| Crystal | Space group | System | Functional | Remark | Result | observed |
|---|---|---|---|---|---|---|
| Ti8CN3 | C222 | (001)-plane biaxial strain: +3.6% | DFT-r2SCAN | - | lattice constant a 6.095 Å; b lattice parameter 9.209 Å; unit cell dimension c 5.730 Å; density 4.511 g/cc; mean nearest-neighbor separation 2.099 Å; shortest center-to-vertex distance in the C coordination polyhedron 2.107 Å | - |
| MgCu3S4 | P4mm | - | DFT-PBE | - | lattice constant a 6.377 Å; unit cell dimension c 3.753 Å; density 3.734 g/cc; mean nearest-neighbor separation 2.348 Å; shortest center-to-vertex distance in the S coordination polyhedron 2.292 Å; distance from sulfur to the furthest atom in its first coordination sphere 2.311 Å | - |
| Ta3NbAs3P | C2 | - | DFT-PBE | - | lattice constant a 4.862 Å; b lattice parameter 11.65 Å; unit cell dimension c 4.859 Å; density 10.75 g/cc; mean nearest-neighbor separation 2.586 Å; angle β between the conventional lattice vectors a and c 90.08 degrees | - |
| MnZnSeTe | P3m1 | - | DFT-PBE | not the ground state | lattice constant a 3.959 Å; unit cell dimension c 6.451 Å; density 6.200 g/cc; mean nearest-neighbor separation 2.758 Å | - |
| Sn4Ge9Si3 | P3m1 | - | DFT-r2SCAN | - | lattice constant a 4.135 Å; unit cell dimension c 27.19 Å; density 5.003 g/cc; mean nearest-neighbor separation 2.486 Å | - |
| Mo2SeS3 | - | 2D slab, uniaxial strain of +1.2% parallel to the shortest primitive vector | DFT-PBEsol | - | lattice constant a 3.209 Å; b lattice parameter 5.473 Å; mean nearest-neighbor separation 2.407 Å; thickness between the outermost atoms 3.262 Å; shortest center-to-vertex distance in the Mo coordination polyhedron 2.380 Å; distance from molybdenum to the furthest atom in its first coordination sphere 2.520 Å | - |
| stannite Cu2ZnGeS4 | I-42m | at 4 GPa | DFT-r2SCAN | - | lattice constant a 5.205 Å; unit cell dimension c 10.47 Å; density 4.605 g/cc; mean nearest-neighbor separation 2.245 Å; ⟨d⟩ from the S site to its 4 NNs 2.259 Å | Cu2ZnGeS4 (I-42m) at ambient pressure: a = 5.342 Å (reported as stannite, Cu/Zn disorder likely, X-ray diffraction); Cu2ZnGeS4 (stannite, I-42m) at ambient pressure: density = 4.354 g/cm³ (300 K, X-ray) |
| SrMgF4 (strontium magnesium fluoride) | Cmc21 | (001)-plane biaxial strain: -2% | DFT-PBE | - | lattice constant a 3.894 Å; b lattice parameter 14.44 Å; unit cell dimension c 5.814 Å; density 3.817 g/cc; mean nearest-neighbor separation 2.058 Å; shortest center-to-vertex distance in the Sr coordination polyhedron 2.470 Å | unstrained SrMgF4 (Cmcm): density = 3.9 g/cm³ (X-ray density, X-ray powder diffraction) |